{"compound": "Cs4PbS3", "space_group": "P21, monoclinic", "method": "r2SCAN+rVV10", "mean Cs Bader volume [Å^3]": 39.9, "mean Pb Bader volume [Å^3]": 36.0, "mean S Bader volume [Å^3]": 39.1}
{"compound": "GaAl3O6", "space_group": "P-1, triclinic", "method": "DFT (r2SCAN)", "oxygen 2p occupation number per atom": 5.1, "mean energy of the filled oxygen 2p states measured from the valence band edge [eV]": -2.83}
{"compound": "CrCoRuSi", "space_group": "F-43m, cubic", "method": "DFT (r2SCAN)", "imaginary part of the interband dielectric function at 3 eV": 27, "imaginary part of the interband dielectric function at 5 eV": 12}
{"compound": "ScZrZn6", "space_group": "Amm2, orthorhombic", "method": "DFT (r2SCAN)", "mean atomic volume [Å³ per atom]": 16.0}
{"compound": "La3Ge2S8Cl", "space_group": "C2/c, monoclinic", "method": "DFT (r2SCAN)", "mean La Bader volume [Å^3]": 21.1, "mean Ge Bader volume [Å^3]": 11.9, "mean S Bader volume [Å^3]": 27.8, "mean Cl Bader volume [Å^3]": 33.9}
{"compound": "Y6FeSn2", "space_group": "P-62m, hexagonal", "method": "DFT (r2SCAN)", "N_4d(EF) of Y in states/(eV·Y atom)": 0.33, "N_3d(EF) of Fe in states/(eV·Fe atom)": 0.20, "N_5s(EF) of Sn in states/(eV·Sn atom)": 0.005, "N_5p(EF) of Sn in states/(eV·Sn atom)": 0.12}
{"compound": "rhombohedral C60 polymer (carbon)", "space_group": "R-3m, rhombohedral", "method": "r2SCAN+rVV10 shifted to the HSE06 gap", "n(0)": 2.55, "ε∞": 6.49, "n at 589 nm": 2.66, "birefringence Δn at long wavelengths": 0.361, "birefringence at 589 nm": 0.292, "photon energy hν at the 1 per micron onset of direct absorption [eV]": 1.59, "experimental value": "C (diamond, Fd-3m): refractive index = 2.417 (average index); C (graphite, P63/mmc): size of the birefringence = 0.5 (single crystal); C (phase not stated): electronic permittivity = 5.7 (298 K)"}
{"compound": "Ti6CoBi2", "space_group": "P-62m, hexagonal", "method": "DFT (r2SCAN)", "NN Ti–Co separation [Å]": 2.43, "NN Ti–Bi separation [Å]": 2.90}